Simulation summary

r2SCAN meta-GGA predicts that Al substituting for Mo in NbMoSi2C4 [P3m1] (1 in 4) has a substitution energy of -1.46 eV. optB88-vdW predicts that La substituting for Ca in Cs2Ca2PAs [P4mm] (1 in 8) (remark: doubtful: it includes the strain energy of another functional's geometry) has a substitution energy of 0.90 eV.